First-principles data

Crystal & Symmetry & Functional & Lowest optical phonon at the zone centre (negative if imaginary) [cm⁻¹] \\
\hline
Nb2CO & R-3m & DFT (PBE) & 185.2 \\
ordered Ta0.5Nb0.5Ru & P2/m & PET-OMat-S (machine-learned potential) & 62.96 \\
Co2FeAl & P4/mmm & EAM (force field) & 188.2 \\
Al3P2As & Imm2 & PET-OMat-S (machine-learned potential) & 108.3 \\
TiTa2Nb2N5 & C2/m & DFT (PBEsol) & -30.39 \\
ordered Hf0.6Zr0.4C & Immm & SevenNet-l3i5 (machine-learned potential) & 96.82 \\
PtPdGeSi & P21/m & PET-MAD-S 1.6 (machine-learned potential) & 62.22 \\
copper indium telluride & C2/m & DFT (PBE) & 39.73 \\